Compound, Symmetry, System, Functional, Remark, Surface energy [J/m²]
(11-20) PtCu2Al2 surface, P3m1, 8.1 Å thick, hybrid DFT (HSE06), doubtful: it includes the strain energy of another functional's geometry, 1.4
(10-10) heazlewoodite-type trinickel diselenide surface, -, 5.1 Å thick, hybrid DFT (HSE06), doubtful: it includes the strain energy of another functional's geometry, 0.8
(1 1 0) YAgCuIn surface, F-43m, 7.1 Å thick, DFT (PBEsol), -, 1.2
(1 0 0) Cd2HgSe2Te surface, Imm2, 11.0 Å thick, MS2, doubtful: it includes the strain energy of another functional's geometry, 0.2
calcium stannate (CaSnO3), Pnma, "(1 0 0) facet, 11.4 Å thick", hybrid DFT (HSE06), -, 1.4
(0 0 1) La4Y4Sc surface, I4/mmm, 10.1 Å thick, DFT (PBEsol), -, 0.9
(3 1 1) L1₂-ordered Pt3Ag surface, -, 3.6 Å thick, optB88-vdW, doubtful: it includes the strain energy of another functional's geometry, 1.9
Y3Se2S2, C2/m, "(001) surface, 6.8 Å film", MACE-MPA-0 (machine-learned potential), -, 0.5